First-principles data

α-quartz SiO2(0001) surface at a geminal hydroxyl coverage of 9.7 nm⁻², Cl atom (bonded to Ta; Cl-Ta 2.31 Å; one of 4 alike) of intact adsorbed TaCl5, coverage 0.70 × 10¹⁴ cm⁻² by PBEsol ΔSCF on r2SCAN+rVV10 geometries (remark: its lab check passed, but had no case like this) => E_B(Cl 2p3/2) (adsorbate-free surface E_vac = 0, calibrated to one experimental line) 204.73 eV
gaseous Zn(SiH3)2, name: bis(silyl)zinc by ωB97M-V without VV10//ωB97X-D3(BJ) => dipole moment μ 0.00 D
Al(EtCp) adsorbed on Al/Ni-terminated NiAl(110) by detailed balance with unit sticking on rev-vdW-DF2 (remark: this method missed its lab check on binding energies) => log10(k_des/s⁻¹) at 200 °C -8.4, log10(k_des/s⁻¹) at 300 °C -3.9, log10(k_des/s⁻¹) at 400 °C -0.7
isolated Ge_ad on θ-TaN(0001) (clean, Ta termination) by transition-state theory on r2SCAN+rVV10 with rev-vdW-DF2's prefactor (remark: this method missed its lab check on barriers; the program warned about an electronic state; the slab's magnetism may be an artefact) => hopping rate per path in the easiest direction at 25 °C 3e+07 s⁻¹, hopping rate per path in the easiest direction at 100 °C 3e+08 s⁻¹, hopping rate per path in the easiest direction at 250 °C 4.2e+09 s⁻¹, hopping rate per path in the easiest direction at 400 °C 1.8e+10 s⁻¹
the reaction MoOCl4* + Si(CH3)3* → MoOCl3* + SiCl(CH3)3* on Mo(110) by optB88-vdW//rev-vdW-DF2 (remark: the same calculation in rev-vdW-DF2 missed its lab check; the barrier may be far too high, as the path may not begin at the reactant's lowest pose; only an estimate, as no saddle converged) => E_act vs. separately adsorbed reactants 2.12 eV
AlB2-type VB2 by RPBE (remark: not checked against measurements) => squared Drude plasma frequency (ħω_p)² along a 31.5 eV², (ħω_p,c)² 42.1 eV²
zinc-blende-type GaN alloyed with Zn and Nb at cation fractions of 33.3% and 16.7%, respectively, no applied stress, one SQS realization with cell contents Ga24Zn16Nb8N48 by HSE06 on r2SCAN+rVV10 geometries (remark: not checked against measurements) => ΔE_VBM with respect to the wurtzite phase (aligned at anion sites) -0.21 eV, LUMO level relative to the wurtzite phase's LUMO, aligned at the anions -0.50 eV
pseudomorphic Ni on Ir(110) by rev-vdW-DF2 (remark: the same calculation in r2SCAN+rVV10 missed its lab check on wetting; the program warned about an electronic state) => per-atom atomization energy of the first adsorbed monolayer, to free atoms and the bare substrate 5.28 eV
a-InGaZnO4 model prepared by cooling at 270 K/ps, O atom (bonded to 1 In, 2 Ga and 1 Zn at 1.88 to 2.08 Å), defect-free, melt-quenched sample 4 by r2SCAN with semicore states (remark: such values missed their lab check; a learned potential made the glass) => ¹⁷O quadrupole coupling constant (C_Q) 2.00 MHz
aqueous-phase conversion of [WO2(C6H4O2)(OH)(H2O)]⁻ to [WO3(C6H4O2)(H2O)]²⁻ with release of H⁺, ligand, in any protonation state: catecholate by ωB97M-V/C-PCM//B3LYP-D4 with no outer waters and a literature proton hydration energy (remark: the same calculation in ωB97M-V/SMD missed its lab check) => pKa value at 25 °C 14.9
hydroxylated monoclinic HfO2(-111), with 2.3 terminal OH and 2.3 bridging OH per nm², reaction O-Hf(NMe2)3* → O-HfH(NMe2)2* + MeN=CH2 (β-hydride elimination; following O-H* + Hf(NMe2)4 → O-Hf(NMe2)3* + HNMe2; the grafted Hf is bonded to two O of the surface), 1.31 nm² cell by transition-state theory on RPBE//r2SCAN+rVV10 (remark: not checked against measurements; the products lie above the transition state; the saddle may be that of another motion) => log10(k/s⁻¹) at 100 °C -14.8, log10(k/s⁻¹) at 200 °C -9.0, log10(k/s⁻¹) at 300 °C -5.3, log10(k/s⁻¹) at 400 °C -2.6
otherwise adsorbate-free Si0.75Ge0.25(001) 2×1 surface, epitaxially strained to Si (−1.0%), reaction Cl* + H* → HCl(g) (recombinative desorption) at neighbouring atoms of two dimers in one row (Si-Cl and Si-H), 2.36 nm² simulation cell by rev-vdW-DF2//r2SCAN+rVV10 (remark: r2SCAN+rVV10 missed its lab check on barriers; one random arrangement of the alloy; the saddle may be that of another motion) => activation energy barrier (E_a) 2.11 eV, barrier for the back reaction of the adsorbed products 0.09 eV, overall energy barrier including desorption (largest rise from any state to a later one) 2.40 eV
pristine Rh(111), surface Rh atom (bonded to H and 9 Rh; 0.1 Å above the adsorbate-free surface's top heavy atom) beside intact adsorbed SiMe4, coverage 1.01 × 10¹⁴ cm⁻² by r2SCAN+rVV10 => Rh–H bond length 1.97 Å, smallest bonded Rh–Rh distance 2.68 Å, longest Rh–Rh bond length 2.71 Å
gaseous Cu(hfac)(vtms), name: (hexafluoroacetylacetonato)(vinyltrimethylsilane)copper by PBE0-D3(BJ)//ωB97X-D3(BJ) (remark: not checked against measurements) => vertical electron affinity EA_v 0.91 eV, EA_adiab 1.44 eV, vertical detachment energy (VDE) of the anion 1.85 eV
amorphous indium gallium zinc oxide with an atomic ratio of In:Ga:Zn = 5:1:3, hydroxyl's O at interstitial H (charge -1; with two electrons trapped on metals) by r2SCAN ΔSCF (remark: a learned potential made the glass; without the cell's charged background, about 0.2 eV higher per unit of positive charge; most sites may ionize in a larger cell; some sites aren't minima in HSE06; most sites include a lasting rearrangement of the glass; most sites are probably less stable than at charge +1) => mean O 1s core-level binding-energy shift over 16 sites (relative to the O mean in the defect-free film) 1.16 eV, ΔBE(O 1s) relative to the O mean in the defect-free film (min of 16 sites) 0.29 eV, ΔBE(O 1s) relative to the O mean in the defect-free film (max of 16 sites) 2.03 eV, O 1s XPS binding energy shift from the oxygen average of the defect-free film, mean of the 6 sites coordinated to 2 In and 1 Zn 1.01 eV, O 1s core-level shift (CLS) averaged over the 3 sites with 3 In as bonded neighbours and referenced to the mean O binding energy in the defect-free film 1.03 eV
SiH3N(C(CH3)(NCH3))(CH3) surface species on copper (111) by optB88-vdW//rev-vdW-DF2 (remark: the same calculation in rev-vdW-DF2 missed its lab check on binding energies; some starts fell apart, so it may be short-lived) => adsorption free energy in the harmonic approximation at 200 °C and 10 Pa 0.64 eV, adsorption free energy in the harmonic approximation at 300 °C and 10 Pa 0.95 eV, adsorption free energy in the harmonic approximation at 400 °C and 10 Pa 1.26 eV